Simulation summary

Q: What does rev-vdW-DF2 give for PtPdTeSe<sub>3</sub> (space group Pc, no. 7) (under biaxial strain of +2% in the (001) plane)?
A: The cell length a is 7.639 Å, the cell parameter along the b axis is 6.083 Å, the cell length c is 6.051 Å, the crystallographic density D<sub>x</sub> is 7.866 g/cm^3, the mean nearest-neighbour distance is 2.490 Å and the shortest Te nearest-neighbour distance is 2.587 Å.

Q: What does vdW-DF-C09 give for TiVO<sub>4</sub> (space group I-4m2, no. 119) (initial space group: Pmn21)?
A: The density of electronic states g(E) within roughly 0.4 eV on either side of the Fermi level is 0.436 states/eV per atom, the spin polarization P close to the Fermi level is 79.82 % and the largest on-site spin moment is 0.795 μB.

Task: estimate the GGA-PBE result for CuAl<sub>3</sub> (space group Pm-3m, no. 221) (remark: without LO-TO splitting).
Answer: highest-frequency Γ mode without LO–TO splitting 321 cm^-1

Task: estimate the HSE result for a free-standing 2D crystal of AgCrP<sub>2</sub>Se<sub>6</sub> (+3.6% in-plane uniaxial strain perpendicular to the shortest lattice vector, other dimensions fixed).
Answer: largest on-site spin moment 3.145 μB